Compound & System & Method & Remark & Reaction energy with the products still adsorbed, referenced to the separated reactants [eV] \\
\hline
bare (110) face of tungsten & reaction Mo(cht)(CO)3 → Mo(cht)(CO)2* + CO* (Mo(cht)(CO)3 = tricarbonyl(cycloheptatriene)molybdenum) at a full inhibitor layer of trimethoxy(propyl)silane (bound by Si(nPr)(OMe)3 → SiC5H13O2* + CH2O* + ½ H2; 2.0 per nm²), in-plane cell area 1.48 nm² & r2SCAN+rVV10 & not checked against measurements; the inhibitors move aside, over an unknown barrier & -0.99 \\